## SrIr2Zn9 (I41/amd)
r2SCAN meta-GGA results
interband imaginary permittivity ε″ at 3 eV: 12
interband imaginary permittivity ε″ at 5 eV: 5.4

## HgCd2In2Br6 (P2/m)
r2SCAN+rVV10 results
interband imaginary permittivity ε″ at 0.5 eV: 19
interband imaginary permittivity ε″ at 0.75 eV: 12
interband imaginary permittivity ε″ at 1 eV: 3.9
interband imaginary permittivity ε″ at 1.25 eV: 1.5
interband imaginary permittivity ε″ at 1.5 eV: 0.85
interband imaginary permittivity ε″ at 2 eV: 0.58

## MnNi4 (Immm)
r2SCAN meta-GGA results
interband imaginary permittivity ε″ at 0.5 eV: 27
interband imaginary permittivity ε″ at 0.75 eV: 30
interband imaginary permittivity ε″ at 1 eV: 32
interband imaginary permittivity ε″ at 1.25 eV: 35
interband imaginary permittivity ε″ at 1.5 eV: 29
interband imaginary permittivity ε″ at 2 eV: 22

## Pd5Cu4Ag (P4/mmm)
r2SCAN meta-GGA results
interband imaginary permittivity ε″ at 3 eV: 10
interband imaginary permittivity ε″ at 5 eV: 5.4

## IrAg2Zn5 (I4/mmm)
r2SCAN meta-GGA results
interband imaginary permittivity ε″ at 0.5 eV: 60
interband imaginary permittivity ε″ at 0.75 eV: 48
interband imaginary permittivity ε″ at 1 eV: 29
interband imaginary permittivity ε″ at 1.25 eV: 24
interband imaginary permittivity ε″ at 1.5 eV: 21
interband imaginary permittivity ε″ at 2 eV: 15

## BaIn7 (P4/mmm)
r2SCAN meta-GGA results
interband imaginary permittivity ε″ at 3 eV: 13
interband imaginary permittivity ε″ at 5 eV: 2.5

## Sc3Ga4Ge2 (P-62m)
r2SCAN meta-GGA results
interband imaginary permittivity ε″ at 3 eV: 23
interband imaginary permittivity ε″ at 5 eV: 7.9

## Au5In4Sn (I4/m)
r2SCAN meta-GGA results
interband imaginary permittivity ε″ at 0.5 eV: 106
interband imaginary permittivity ε″ at 0.75 eV: 49
interband imaginary permittivity ε″ at 1 eV: 28
interband imaginary permittivity ε″ at 1.25 eV: 24
interband imaginary permittivity ε″ at 1.5 eV: 31
interband imaginary permittivity ε″ at 2 eV: 19

## SrPdAu4In (I-4m2)
r2SCAN meta-GGA results
interband imaginary permittivity ε″ at 0.5 eV: 21
interband imaginary permittivity ε″ at 0.75 eV: 33
interband imaginary permittivity ε″ at 1 eV: 43
interband imaginary permittivity ε″ at 1.25 eV: 44
interband imaginary permittivity ε″ at 1.5 eV: 36
interband imaginary permittivity ε″ at 2 eV: 16

## Pd3Pt (I4/mmm)
r2SCAN meta-GGA results
interband imaginary permittivity ε″ at 0.5 eV: 102
interband imaginary permittivity ε″ at 0.75 eV: 60
interband imaginary permittivity ε″ at 1 eV: 44
interband imaginary permittivity ε″ at 1.25 eV: 36
interband imaginary permittivity ε″ at 1.5 eV: 31
interband imaginary permittivity ε″ at 2 eV: 18

## Ac2GeTe (R-3m)
r2SCAN+rVV10 results
interband imaginary permittivity ε″ at 0.5 eV: 13
interband imaginary permittivity ε″ at 0.75 eV: 10
interband imaginary permittivity ε″ at 1 eV: 9.5
interband imaginary permittivity ε″ at 1.25 eV: 9.8
interband imaginary permittivity ε″ at 1.5 eV: 9.4
interband imaginary permittivity ε″ at 2 eV: 6.8

## ScPt2Zn2Ga2 (R-3m)
r2SCAN meta-GGA results
interband imaginary permittivity ε″ at 3 eV: 12
interband imaginary permittivity ε″ at 5 eV: 8.0